Computed values

Sc4CSeS2 in P-1 (+2.4% biaxial strain in the (001) plane) was studied in SOGGA, where its theoretical band gap equals 0.0 eV.
SrIr2P2 in I4/mmm (+3% uniaxial strain along [110]) was studied in r2SCAN, where its theoretical band gap equals 0.0 eV.